Calculated properties

crystal & symmetry & system & method & remark & result \\
\hline
β-gallium oxide & C2/m, no. 12 & H_i–C_O center, charge +3, at a 3-fold site of O, C1 but nearly Cs symmetry, atom: the defect's H, with 1 C as neighbours & r2SCAN & - & Einstein frequency along the stiffest axis (all other atoms fixed) 2953 cm^-1; second-highest vibrational wavenumber from the single-atom partial Hessian (all other atoms frozen) 1311 cm^-1; Einstein-oscillator wavenumber ν̃_E for one atom vibrating along its axis of smallest force constant in an otherwise rigid lattice 1255 cm^-1 \\
3C-silicon carbide & - & C_Si center, 3C polytype, charge 0, Td symmetry, atom: the defect's C, with 4 C as neighbours & r2SCAN & - & Einstein frequency along the stiffest axis (all other atoms fixed) 690 cm^-1; second-highest vibrational wavenumber from the single-atom partial Hessian (all other atoms frozen) 688 cm^-1; Einstein-oscillator wavenumber ν̃_E for one atom vibrating along its axis of smallest force constant in an otherwise rigid lattice 684 cm^-1 \\
α-quartz silica & P3221, no. 154 & N_i center, charge +1, C1 symmetry, atom: the defect's N, with 1 O and 2 Si as neighbours & r2SCAN & - & Einstein frequency along the stiffest axis (all other atoms fixed) 1183 cm^-1; second-highest vibrational wavenumber from the single-atom partial Hessian (all other atoms frozen) 779 cm^-1; Einstein-oscillator wavenumber ν̃_E for one atom vibrating along its axis of smallest force constant in an otherwise rigid lattice 462 cm^-1 \\
zinc-blende indium phosphide & - & H_i–Be_In center, charge 0, C3v symmetry, atom: the defect's H, with 1 P as neighbours & r2SCAN & further local modes may be missing & Einstein frequency along the stiffest axis (all other atoms fixed) 2293 cm^-1; second-highest vibrational wavenumber from the single-atom partial Hessian (all other atoms frozen) 487 cm^-1; Einstein-oscillator wavenumber ν̃_E for one atom vibrating along its axis of smallest force constant in an otherwise rigid lattice 483 cm^-1 \\
diamond-cubic germanium & - & H_i–F_i center, at the measured lattice, charge 0, C3v symmetry, atom: the defect's H, with 2 Ge as neighbours & r2SCAN & the structure may be metastable in r2SCAN & Einstein frequency along the stiffest axis (all other atoms fixed) 2052 cm^-1; second-highest vibrational wavenumber from the single-atom partial Hessian (all other atoms frozen) 385 cm^-1; Einstein-oscillator wavenumber ν̃_E for one atom vibrating along its axis of smallest force constant in an otherwise rigid lattice 379 cm^-1 \\
monoclinic hafnium oxide & - & H_i–C_O center, charge +3, at a 3-fold site of O, C1 symmetry, atom: the defect's H, with 1 C and 2 Hf as neighbours & r2SCAN & - & Einstein frequency along the stiffest axis (all other atoms fixed) 3071 cm^-1; second-highest vibrational wavenumber from the single-atom partial Hessian (all other atoms frozen) 1244 cm^-1; Einstein-oscillator wavenumber ν̃_E for one atom vibrating along its axis of smallest force constant in an otherwise rigid lattice 1095 cm^-1 \\
beta-silicon nitride & P63/m, no. 176 & O_i–Hf_Si center, charge -2, C1 but nearly Cs symmetry, atom: the defect's O, with 1 Si and 1 Hf as neighbours & RPBE at r2SCAN's lattice & - & Einstein frequency along the stiffest axis (all other atoms fixed) 786 cm^-1 \\
IGZO & P2/m, no. 10 & V_Ga–Si_Ga center, Ga and Zn ordered in rows, charge -2, C1 symmetry, atom: the defect's Si, with 4 O as neighbours & r2SCAN & - & Einstein frequency along the stiffest axis (all other atoms fixed) 706 cm^-1; second-highest vibrational wavenumber from the single-atom partial Hessian (all other atoms frozen) 614 cm^-1; Einstein-oscillator wavenumber ν̃_E for one atom vibrating along its axis of smallest force constant in an otherwise rigid lattice 541 cm^-1 \\
α-Al2O3 & R-3c & C on O's site next to C on O's site, charge +2, C1 symmetry, atom: the other of the defect's two C, with 1 C and 2 Al as neighbours & r2SCAN & - & Einstein frequency along the stiffest axis (all other atoms fixed) 1333 cm^-1; second-highest vibrational wavenumber from the single-atom partial Hessian (all other atoms frozen) 516 cm^-1; Einstein-oscillator wavenumber ν̃_E for one atom vibrating along its axis of smallest force constant in an otherwise rigid lattice 365 cm^-1 \\
silicon-I & - & In_Si–B_Si center, charge 0, C3v symmetry, atom: the defect's B, with 3 Si and 1 In as neighbours & r2SCAN & the structure may be metastable in r2SCAN; the ground state's spin is unsure; a nearby empty level may soften the modes too much & Einstein frequency along the stiffest axis (all other atoms fixed) 615 cm^-1; second-highest vibrational wavenumber from the single-atom partial Hessian (all other atoms frozen) 594 cm^-1; Einstein-oscillator wavenumber ν̃_E for one atom vibrating along its axis of smallest force constant in an otherwise rigid lattice 364 cm^-1 \\
bixbyite indium oxide & Ia-3, no. 206 & Si_In–N_O center, charge 0, C1 symmetry, atom: the defect's Si, with 3 O and 1 N as neighbours & r2SCAN & the structure may be metastable in r2SCAN & Einstein frequency along the stiffest axis (all other atoms fixed) 562 cm^-1; second-highest vibrational wavenumber from the single-atom partial Hessian (all other atoms frozen) 537 cm^-1; Einstein-oscillator wavenumber ν̃_E for one atom vibrating along its axis of smallest force constant in an otherwise rigid lattice 512 cm^-1 \\
cubic diamond (carbon) & - & Be_C–B_C center, charge 0, nearly C3v symmetry, atom: the defect's B, with 3 C and 1 Be as neighbours & r2SCAN & - & Einstein frequency along the stiffest axis (all other atoms fixed) 1040 cm^-1; second-highest vibrational wavenumber from the single-atom partial Hessian (all other atoms frozen) 1032 cm^-1; Einstein-oscillator wavenumber ν̃_E for one atom vibrating along its axis of smallest force constant in an otherwise rigid lattice 663 cm^-1 \\
h-boron nitride & P63/mmc, no. 194 & H_i–V_B center, at the measured lattice, charge 0, Cs symmetry, atom: the defect's H, with 1 N as neighbours & r2SCAN & - & Einstein frequency along the stiffest axis (all other atoms fixed) 3214 cm^-1; second-highest vibrational wavenumber from the single-atom partial Hessian (all other atoms frozen) 1177 cm^-1; Einstein-oscillator wavenumber ν̃_E for one atom vibrating along its axis of smallest force constant in an otherwise rigid lattice 451 cm^-1 \\
wurtzite gallium nitride & - & N_Ga center, charge +1, C3v symmetry, atom: the defect's N, with 3 N as neighbours & r2SCAN & - & Einstein frequency along the stiffest axis (all other atoms fixed) 646 cm^-1; second-highest vibrational wavenumber from the single-atom partial Hessian (all other atoms frozen) 624 cm^-1; Einstein-oscillator wavenumber ν̃_E for one atom vibrating along its axis of smallest force constant in an otherwise rigid lattice 474 cm^-1 \\
molybdenite (molybdenum disulfide) & P63/mmc, no. 194 & W_Mo–O_S center, 2H polytype, at the measured lattice, charge 0, Cs symmetry, atom: the defect's O, with 1 W and 2 Mo as neighbours & r2SCAN & - & Einstein frequency along the stiffest axis (all other atoms fixed) 531 cm^-1; second-highest vibrational wavenumber from the single-atom partial Hessian (all other atoms frozen) 477 cm^-1; Einstein-oscillator wavenumber ν̃_E for one atom vibrating along its axis of smallest force constant in an otherwise rigid lattice 462 cm^-1 \\
w-aluminum nitride & - & H_i–V_Al center, charge -2, Cs symmetry, atom: the defect's H, with 1 N as neighbours & r2SCAN & - & Einstein frequency along the stiffest axis (all other atoms fixed) 3122 cm^-1; second-highest vibrational wavenumber from the single-atom partial Hessian (all other atoms frozen) 969 cm^-1; Einstein-oscillator wavenumber ν̃_E for one atom vibrating along its axis of smallest force constant in an otherwise rigid lattice 938 cm^-1 \\
monoclinic ZrO2 & P21/c & Si on Zr's site next to interstitial O, charge 0, at a 3-fold site of O, C1 symmetry, atom: the defect's Si, with 5 O as neighbours & r2SCAN & the structure may be metastable in r2SCAN & Einstein frequency along the stiffest axis (all other atoms fixed) 577 cm^-1; second-highest vibrational wavenumber from the single-atom partial Hessian (all other atoms frozen) 550 cm^-1; Einstein-oscillator wavenumber ν̃_E for one atom vibrating along its axis of smallest force constant in an otherwise rigid lattice 463 cm^-1 \\
HfZrO4 & Pc & interstitial H next to interstitial H, polar orthorhombic phase, Hf and Zr in alternate (001) planes, charge 0, C1 symmetry, atom: one of the defect's two H, with 1 H, 1 Zr and 2 Hf as neighbours & r2SCAN & - & Einstein frequency along the stiffest axis (all other atoms fixed) 3008 cm^-1; second-highest vibrational wavenumber from the single-atom partial Hessian (all other atoms frozen) 927 cm^-1; Einstein-oscillator wavenumber ν̃_E for one atom vibrating along its axis of smallest force constant in an otherwise rigid lattice 576 cm^-1 \\